DFT results

A Si atom (bonded to 2 F, and to O of the surface) of intact adsorbed SiF2 on trimethylsilylated α-cristobalite SiO$_{2}$(101) (2.4 OSiMe3/nm², 2.4 OH/nm²) (adsorbate coverage of 0.61 per nm²) was studied in r2SCAN on r2SCAN+rVV10 geometries (remark: one of several forms of this termination; at best metastable, as a reacted form is lower), where its atoms-in-molecules (AIM) charge on Si in the ground state equals 1.73 e, its final-state Bader charge of Si, including the core-hole charge equals 2.13 e and its number of electrons gained by the adsorbate on core-hole formation from Bader analysis, which overestimates the charge transfer equals 0.30. A Si atom (bonded to 3 H and N, and to Ti of the surface) of intact adsorbed SiH3(NiPr2) on clean C54-TiSi$_{2}$(001) (adsorbate coverage of 0.64 per nm²) was studied in r2SCAN on r2SCAN+rVV10 geometries (remark: the thin slab distorts; the surface is metastable, as it has a lower form; a bond of the surface opens), where its atoms-in-molecules (AIM) charge on Si in the ground state equals 2.06 e, its final-state Bader charge of Si, including the core-hole charge equals 1.25 e and its number of electrons gained by the adsorbate on core-hole formation from Bader analysis, which overestimates the charge transfer equals 0.92. Within r2SCAN on r2SCAN+rVV10 geometries, a surface Si atom (bonded to O and 2 Si, and to C of the adsorbate; 1.4 Å below the adsorbate-free surface's top heavy atom) beside reacted CH2 (inserted into a surface Si-Si bond) on OH/H-terminated Si(100)-(2×1) (one of each per dimer, all OH on the same side of the dimer row) (adsorbate coverage of 0.85 per nm²) (remark: the surface is metastable, as it has a lower form; other products may be lower) is found to have an atoms-in-molecules (AIM) charge on Si in the ground state of 1.59 e and a final-state Bader charge of Si, including the core-hole charge of 0.48 e. Within r2SCAN, a Cl$_{C}$-C$_{Si}$ pair in 4H-SiC (4H polytype, charge +3, on the Si site with 4 C at 1.88 to 1.89 Å and the C site with 4 Si at 1.88 to 1.90 Å, atom: Si with 3 C at 1.82 Å and 1 Cl at 2.22 Å, 2.2 Å from the defect) is found to have a QTAIM atomic charge of Si in the ground state of 2.73 e and a Si Bader charge variation ΔQ with respect to the perfect lattice of -0.01 e. Within r2SCAN, (111) cleavage through a layer of substitutional Si on Co sites in CoSi$_{2}$ [Fm$\bar{3}$m, No. 225] (fluorite-type structure, 2.05 Si per nm² or 1 per 4 primitive cells of the plane, neutral cell, cut between atomic planes 1.53 Å apart, with Si outermost on both sides, with Si in the crystal before cleaving) is found to have a q$_{Bader}$(Si) of -0.81 e, a nearest-neighbour Si-Si distance of 2.456 Å and a length increase ΔL perpendicular to the sheet of 0.10 Å. Within r2SCAN on r2SCAN+rVV10 geometries, a surface Si atom (bonded to 3 N, and to O of the adsorbate; 0.3 Å below the adsorbate-free surface's top heavy atom) beside the adsorbed product of the step AlMe2(OiPr) → AlMe(OiPr)* + Me* on bare β-Si3N4(0001) (coverage 0.67 per nm²) (remark: the surface is metastable, as it has a lower form; the product may have lower forms) is found to have an atoms-in-molecules (AIM) charge on Si in the ground state of 3.07 e and a final-state Bader charge of Si, including the core-hole charge of 3.04 e. A Si atom (in C6H16NSi; bonded to 2 H and N, and to N of the surface) of reacted SiH3(NiPr2) (split into C6H16NSi (on Al and N) and H (on Al)) on pristine AlN(10$\bar{1}$0) (adsorbate coverage of 1.08 per nm²) was studied in r2SCAN on r2SCAN+rVV10 geometries (remark: other products may be lower), where its atoms-in-molecules (AIM) charge on Si in the ground state equals 2.81 e, its final-state Bader charge of Si, including the core-hole charge equals 2.28 e and its number of electrons gained by the adsorbate on core-hole formation from Bader analysis, which overestimates the charge transfer equals 0.44. A surface Si atom (bonded to 3 Si and Ge, and to Ru of the adsorbate; 1.7 Å below the adsorbate-free surface's top heavy atom) beside intact adsorbed Ru(EtCp)2 on clean p(2×2)-reconstructed Si$_{0.5}$Ge$_{0.5}$(100) surface with asymmetric dimers (adsorbate coverage of 0.82 per nm²) was studied in r2SCAN on r2SCAN+rVV10 geometries (remark: one random arrangement of the alloy; partly dissociated, with a bond stretched by over 18%), where its atoms-in-molecules (AIM) charge on Si in the ground state equals -0.10 e and its final-state Bader charge of Si, including the core-hole charge equals -1.14 e. an extra Si atom in amorphous Ru72B28 (relaxed from the largest voids, mean over sites) was studied in r2SCAN (remark: a learned potential made the glass), where its Bader charge of Si at its equilibrium site equals 1.09 e, its Bader volume of Si at its equilibrium site equals 8.4 Å³, its Si magmom, relaxed site equals 0 Bohr magnetons and its equilibrium distance between Si and the closest atom equals 2.23 Å. A Si atom (bonded to 2 H and 2 N, and to 2 Ni of the surface) of intact adsorbed SiH2(NEt2)2 on bare NiSi (010) substrate (Pnma axes, b < a, c) (adsorbate coverage of 0.44 per nm²) was studied in r2SCAN on r2SCAN+rVV10 geometries (remark: the thin slab distorts; the surface is metastable, as it has a lower form), where its atoms-in-molecules (AIM) charge on Si in the ground state equals 2.41 e, its final-state Bader charge of Si, including the core-hole charge equals 1.51 e and its number of electrons gained by the adsorbate on core-hole formation from Bader analysis, which overestimates the charge transfer equals 0.95. Within r2SCAN on r2SCAN+rVV10 geometries, a Si atom (in C3H7Cl2Si; bonded to C and 2 Cl, and to O of the surface) of reacted Si(nPr)Cl3 (split into C3H7Cl2Si (on Cu and O) and Cl (on Cu)) on pristine Cu$_{2}$O(111) (adsorbate coverage of 0.81 per nm²) (remark: another termination may be more stable; the surface is metastable, as it has a lower form; includes a rearrangement of the slab; other products may be lower; less sure, as electrons probably drifted into a level that the hole pulls down) is found to have a final-state Bader charge of Si, including the core-hole charge of 2.26 e and a number of electrons gained by the adsorbate on core-hole formation from Bader analysis, which overestimates the charge transfer of 0.42. Vacancy-mediated migration of Si in TaN [P$\bar{6}$2m, No. 189] (substitutional on the Ta site, paired with V_Ta) was studied in r2SCAN, where its Bader charge of Si in the lowest-energy configuration equals 1.98 e, its m_Si, lowest-energy state equals 0 Bohr magnetons, its relaxation volume in the lowest-energy state equals -6.4 Å³ and its minimum Si-N distance in the ground state equals 1.79 Å.